Simulation summary

Task: estimate the PBE0-D3(BJ)/SMD//B3LYP-D4 result for the wet-etch step in which aqueous HF2⁻ cleaves the SiC or SiCO model cluster Si(OH)3-CH2SiH3 at the Si-C bond (associative attack at 1 molar etchant, with 4 more water molecules included explicitly) (remark: this method missed its lab check; the change with temperature is unreliable).
Answer: log10(k_Eyring/s⁻¹) per bond at 80 °C with 1 mol/L etchant -8.7

Task: estimate the LC-ωPBE-D3(BJ)/SMD//B3LYP-D4 result for the aqueous cleavage of the Ge-O bond of Ge(OH)2F-OGe(OH)3 (a cluster model of GeO2) by HCl (3 further explicit waters, etchant at 1 mol/L, its parts already together, associative path) (remark: this method missed its lab check; the change with temperature is unreliable).
Answer: log₁₀(k_TST/s⁻¹) per bond (80 °C, [preassociated etchant] = 1 M) 6.4

Q: What does LC-ωPBE-D3(BJ)/SMD//B3LYP-D4 give for the aqueous cleavage of the Ge-O bond of Ge(OGeH3)(OH)2-OGeH3 (a cluster model of GeO2) by H2O2 (keeping its O-O bond) (3 further explicit waters, etchant at 1 mol/L, associative path) (remark: this method missed its lab check; the change with temperature is unreliable; a lower path may exist)?
A: The log10(k_Eyring/s⁻¹) per bond at 80 °C with 1 mol/L etchant is -0.7.

Q: What does r2SCAN-D4/SMD//B3LYP-D4 give for the aqueous cleavage of the Si-H bond of Si(OH)-H on an edge of a ten-atom cage cut from silicon and capped with H, as on a (100) face (a cluster model of silicon) by F⁻ (3 further explicit waters, etchant at 1 mol/L, associative path) (remark: this method missed its lab check; the change with temperature is unreliable)?
A: The log10(k_Eyring/s⁻¹) per bond at 80 °C with 1 mol/L etchant is 1.2.

Task: estimate the DLPNO-CCSD(T)/CBS//B3LYP-D4 plus ωB97M-V/SMD solvation result for the aqueous cleavage of the Si-Si bond of Si(SiH3)F2-SiH3 (a cluster model of silicon) by HF (3 further explicit waters, etchant at 1 mol/L, associative path) (remark: this method missed its lab check; the change with temperature is unreliable).
Answer: log10(k_Eyring/s⁻¹) per bond at 80 °C with 1 mol/L etchant -1.0

Task: estimate the ωB97M-V/C-PCM//B3LYP-D4 result for aqueous-phase Ge–O bond scission by HF + H3O⁺ in the GeO2 model cluster GeCl(OH)2-OGeH3 (explicit solvation by 3 extra waters, 1 molar etchant in preassociated form, associative channel) (remark: this method missed its lab check; the change with temperature is unreliable).
Answer: log₁₀(k_TST/s⁻¹) per bond (80 °C, [preassociated etchant] = 1 M) 3.8

Task: estimate the r2SCAN-D4/SMD//B3LYP-D4 result for In–P bond cleavage in In(OH)2(H2O)-PH2 (a cluster model of InP) by HCl in aqueous solution (reactants plus 3 explicit H2O, preformed etchant complex conc. 1 M, incoming group attaches to the metal first) (remark: this method missed its lab check; the change with temperature is unreliable; the metal has fewer neighbors than in many solids, so may react far more easily than its film; the metal may hold too few waters; ωB97M-V's barriers on metals are below measured ones).
Answer: log₁₀(k_TST/s⁻¹) per bond (80 °C, [preassociated etchant] = 1 M) 1.2

Q: What does ωB97M-V/C-PCM//B3LYP-D4 give for H3O⁺-mediated Ge–O bond hydrolysis in Ge(OH)3–OGe(OH)3 (GeO2 cluster model) in aqueous solution (associative attack at 1 molar etchant, with 3 more water molecules included explicitly) (remark: this method missed its lab check; the change with temperature is unreliable; probably too high, as the hydronium must stay beside the bond)?
A: The log10(k_Eyring/s⁻¹) per bond at 80 °C with 1 mol/L etchant is 1.0 and the log10(k_Eyring/s⁻¹) per bond at 160 °C with 1 mol/L etchant is 0.9.

Task: estimate the r2SCAN-D4/SMD//B3LYP-D4 result for the aqueous cleavage of the Si-C bond of Si(NH2)3-CH2SiH3 (a cluster model of SiCN) by HF2⁻ (3 further explicit waters, etchant at 1 mol/L, associative path) (remark: this method missed its lab check; the change with temperature is unreliable; probably overstates the barrier, as another protonated group would leave first).
Answer: log10(k_Eyring/s⁻¹) per bond at 80 °C with 1 mol/L etchant -4.3

Q: What does PBE0-D3(BJ)/SMD//B3LYP-D4 give for Si–Si bond scission in SiH2(OH)-Si(GeH3)3 (SiGe cluster model) by aqueous F⁻ (associative attack at 1 molar etchant, with 3 more water molecules included explicitly) (remark: this method missed its lab check; the change with temperature is unreliable)?
A: The log10(k_Eyring/s⁻¹) per bond at 80 °C with 1 mol/L etchant is 4.4.

Task: estimate the r2SCAN-D4/SMD//B3LYP-D4 result for the aqueous cleavage of the Si-O bond of Si(CH=CH2)(OH)2-OSiH3 (a cluster model of a low-k film or a silane's monolayer) by F⁻ (associative attack at 1 molar etchant, with 3 more water molecules included explicitly) (remark: this method missed its lab check; the change with temperature is unreliable).
Answer: log10(k_Eyring/s⁻¹) per bond at 80 °C with 1 mol/L etchant 3.6

Task: estimate the ωB97M-V/C-PCM//B3LYP-D4 result for the aqueous cleavage of the Si-F bond of SiH(SiH3)2-F (a cluster model of silicon after a halogen's etch) by water (helped by HF) (3 further explicit waters, etchant at 1 mol/L, direct path with no adduct) (remark: this method missed its lab check; the change with temperature is unreliable).
Answer: log10(k_Eyring/s⁻¹) per bond at 80 °C with 1 mol/L etchant -0.5

Q: What does PBE0-D3(BJ)/SMD//B3LYP-D4 give for the aqueous cleavage of the Si-O bond of SiF2-O in the ring SiF2O(SiH2O)3 (a cluster model of SiO2) by water (associative reaction in pure water with 3 more waters included explicitly) (remark: this method missed its lab check; the change with temperature is unreliable)?
A: The log₁₀(k_TST/s⁻¹) per bond (pure H₂O, 80 °C) is 4.4 and the log₁₀(k_TST/s⁻¹) per bond (pure H₂O, 160 °C) is 4.3.

Q: What does PBE0-D3(BJ)/SMD//B3LYP-D4 give for the aqueous cleavage of the Ge-Ge bond of GeH3-GeH3 (a cluster model of germanium) by water (3 additional explicit water molecules, pure water, direct pathway without an adduct) (remark: this method missed its lab check; the change with temperature is unreliable; rough, as its top isn't a saddle; ωB97M-V's barriers for Ge and SiGe are far above those from measured etch rates)?
A: The log₁₀(k_TST/s⁻¹) per bond (pure H₂O, 80 °C) is -13.1 and the log₁₀(k_TST/s⁻¹) per bond (pure H₂O, 160 °C) is -9.5.

Task: estimate the PBE0-D3(BJ)/SMD//B3LYP-D4 result for aqueous Si-N acid hydrolysis of Si(OH)3-NH2 (SiN cluster model) with H3O⁺ (associative attack at 1 molar etchant, with 3 more water molecules included explicitly) (remark: this method missed its lab check; the change with temperature is unreliable; ωB97M-V's Si-N barriers are far below those from measured etch rates).
Answer: log10(k_Eyring/s⁻¹) per bond at 80 °C with 1 mol/L etchant 8.4 and log10(k_Eyring/s⁻¹) per bond at 160 °C with 1 mol/L etchant 7.7

Q: What does LC-ωPBE-D3(BJ)/SMD//B3LYP-D4 give for Si–O bond cleavage in Si(OSiH3)(OH)F-OSiH3 (a cluster model of SiO2) by HF in aqueous solution (associative attack at 1 molar etchant, with 3 more water molecules included explicitly) (remark: this method missed its lab check; the change with temperature is unreliable)?
A: The log10(k_Eyring/s⁻¹) per bond at 80 °C with 1 mol/L etchant is 4.1.

Task: estimate the r2SCAN-D4/SMD//B3LYP-D4 result for the aqueous cleavage of the Si-O bond of Si(OSiH3)2F-OSiH3 (a cluster model of SiO2) by F⁻ (3 further explicit waters, etchant at 1 mol/L, associative path) (remark: this method missed its lab check; the change with temperature is unreliable).
Answer: log10(k_Eyring/s⁻¹) per bond at 80 °C with 1 mol/L etchant 1.9

Q: What does PBE0-D3(BJ)/SMD//B3LYP-D4 give for the aqueous cleavage of the Hf-O bond of Hf(OH)3-OHf(OH)3 (a cluster model of HfO2) by HCl (3 further explicit waters, etchant at 1 mol/L, its parts already together, a path on which the metal first binds the new group) (remark: this method missed its lab check; the change with temperature is unreliable; the metal has fewer neighbors than in many solids, so may react far more easily than its film; the metal may hold too few waters; ωB97M-V's barriers on metals are below measured ones; forms with a further bridge, which can be much lower, were left out)?
A: The log₁₀(k_TST/s⁻¹) per bond (80 °C, [preassociated etchant] = 1 M) is 5.3.

Task: estimate the PBE0-D3(BJ)/SMD//B3LYP-D4 result for Si–Si bond rupture in aqueous medium with F⁻ as the etching species (silicon represented by the cluster Si(SiH3)F2–SiH3) (associative attack at 1 molar etchant, with 3 more water molecules included explicitly) (remark: this method missed its lab check; the change with temperature is unreliable).
Answer: log10(k_Eyring/s⁻¹) per bond at 80 °C with 1 mol/L etchant 2.7

Task: estimate the ωB97M-V/C-PCM//B3LYP-D4 result for the cleavage of the SiHF-Si backbond by HF2⁻ in water on an edge of the H-capped Si10 cage model of Si(100) (associative attack at 1 molar etchant, with 3 more water molecules included explicitly) (remark: this method missed its lab check; the change with temperature is unreliable; B3LYP-D4 and ωB97M-V disagree, so the saddle may be misplaced).
Answer: log10(k_Eyring/s⁻¹) per bond at 80 °C with 1 mol/L etchant 1.5

Q: What does LC-ωPBE-D3(BJ)/SMD//B3LYP-D4 give for the wet-etch step in which aqueous OH⁻ cleaves the SiC or SiCO model cluster Si(OH)3-C(SiH3)3 at the Si-C bond (associative attack at 1 molar etchant, with 3 more water molecules included explicitly) (remark: this method missed its lab check; the change with temperature is unreliable)?
A: The log10(k_Eyring/s⁻¹) per bond at 80 °C with 1 mol/L etchant is 2.2.

Task: estimate the ωB97M-V/C-PCM//B3LYP-D4 result for the aqueous cleavage of the Ti-O bond of Ti(OH)3-OSi(OH)3 (a cluster model of a silicate of Ti) by HF (3 further explicit waters, etchant at 1 mol/L, a path on which the metal first binds the new group) (remark: this method missed its lab check; the change with temperature is unreliable; the metal has fewer neighbors than in many solids, so may react far more easily than its film; the metal may hold too few waters; ωB97M-V's barriers on metals are below measured ones; forms with a further bridge, which can be much lower, were left out).
Answer: log10(k_Eyring/s⁻¹) per bond at 80 °C with 1 mol/L etchant 6.6

Q: What does ωB97M-V/C-PCM//B3LYP-D4 give for hydrolysis of the Si–N bond in the SiCN cluster model Si(CH3)2(NH2)-NHSiH3 by H2O in aqueous solution (3 additional explicit water molecules, pure water, direct pathway without an adduct) (remark: this method missed its lab check; the change with temperature is unreliable; a lower path may exist; ωB97M-V's Si-N barriers are far below those from measured etch rates)?
A: The log₁₀(k_TST/s⁻¹) per bond (pure H₂O, 80 °C) is -8.0 and the log₁₀(k_TST/s⁻¹) per bond (pure H₂O, 160 °C) is -5.8.

Q: What does ωB97M-V/C-PCM//B3LYP-D4 give for the wet-etch step in which aqueous HF2⁻ cleaves SiHF2-H at the Si-H bond (associative attack at 1 molar etchant, with 3 more water molecules included explicitly) (remark: this method missed its lab check; the change with temperature is unreliable)?
A: The log10(k_Eyring/s⁻¹) per bond at 80 °C with 1 mol/L etchant is 5.8.

Task: estimate the r2SCAN-D4/SMD//B3LYP-D4 result for Si–N bond cleavage by OH⁻ at Si(OH)2-NH in the Si(OH)2NH(SiH2NH) ring (silicon nitride cluster model) in aqueous solution (associative attack at 1 molar etchant, with 3 more water molecules included explicitly) (remark: this method missed its lab check; the change with temperature is unreliable; ωB97M-V's Si-N barriers are far below those from measured etch rates).
Answer: log10(k_Eyring/s⁻¹) per bond at 80 °C with 1 mol/L etchant 6.1

Q: What does PBE0-D3(BJ)/SMD//B3LYP-D4 give for Si(OH)3–CH3 + NH2O⁻(aq) (Si–C cleavage, low-k SiCOH cluster model) (associative attack at 1 molar etchant, with 3 more water molecules included explicitly) (remark: this method missed its lab check; the change with temperature is unreliable; B3LYP-D4 and ωB97M-V disagree, so the saddle may be misplaced)?
A: The log10(k_Eyring/s⁻¹) per bond at 80 °C with 1 mol/L etchant is -8.3.

Q: What does LC-ωPBE-D3(BJ)/SMD//B3LYP-D4 give for aqueous-phase Si–F bond scission by water, assisted by HF, in a Si(OSiH3)2(OH)–F cluster representing fluorinated SiO2 (associative attack at 1 molar etchant, with 3 more water molecules included explicitly) (remark: this method missed its lab check; the change with temperature is unreliable)?
A: The log10(k_Eyring/s⁻¹) per bond at 80 °C with 1 mol/L etchant is -0.5.

Q: What does PBE0-D3(BJ)/SMD//B3LYP-D4 give for H3O⁺-mediated Si–N bond hydrolysis in Si(NH2)3–N(CH3)SiH3 (SiCN cluster model) in aqueous solution (associative attack at 1 molar etchant, with 3 more water molecules included explicitly) (remark: this method missed its lab check; the change with temperature is unreliable; probably overstates the barrier, as another protonated group would leave first; ωB97M-V's Si-N barriers are far below those from measured etch rates)?
A: The log10(k_Eyring/s⁻¹) per bond at 80 °C with 1 mol/L etchant is 2.8 and the log10(k_Eyring/s⁻¹) per bond at 160 °C with 1 mol/L etchant is 4.5.

Task: estimate the DLPNO-CCSD(T)/CBS//B3LYP-D4 plus ωB97M-V/SMD solvation result for B–N bond cleavage in B(OH)2-NHSiH3 (a cluster model of SiBN) by HF in aqueous solution (associative attack at 1 molar etchant, with 3 more water molecules included explicitly) (remark: this method missed its lab check; the change with temperature is unreliable).
Answer: log10(k_Eyring/s⁻¹) per bond at 80 °C with 1 mol/L etchant -0.7

Task: estimate the r2SCAN-D4/SMD//B3LYP-D4 result for the aqueous oxidation of the Si-Si bond of Si(OH)-Si under the dimer of a nine-atom cage cut from Si(100) and capped with H (a cluster model of silicon) by peracetic acid (with 3 extra water molecules treated explicitly, 1 mol L⁻¹ etchant, oxidation via a multistep mechanism) (remark: this method missed its lab check; the change with temperature is unreliable).
Answer: log10(k_Eyring/s⁻¹) per bond at 80 °C with 1 mol/L etchant 2.2

Task: estimate the LC-ωPBE-D3(BJ)/SMD//B3LYP-D4 result for the aqueous Si(OH)2F-OSi(OH)3 + OH⁻ reaction (Si–O cleavage, SiO2 cluster model) (1 further explicit water, etchant at 1 mol/L, associative path) (remark: this method missed its lab check; the change with temperature is unreliable; with so few waters the separated reactants lie too high, so the etchant seems too reactive).
Answer: log10(k_Eyring/s⁻¹) per bond at 80 °C with 1 mol/L etchant 6.7

Task: estimate the ωB97M-V/C-PCM//B3LYP-D4 result for the oxidative attack of aqueous HO2⁻ on the Ge–Si bond of the Ge(SiH3)(OH)2–SiH3 cluster model of SiGe (with 2 extra water molecules treated explicitly, 1 mol L⁻¹ etchant, oxidation via a multistep mechanism) (remark: this method missed its lab check; the change with temperature is unreliable; another path, with a much lower barrier, may be taken instead; ωB97M-V's barriers for Ge and SiGe are far above those from measured etch rates).
Answer: log10(k_Eyring/s⁻¹) per bond at 80 °C with 1 mol/L etchant 6.4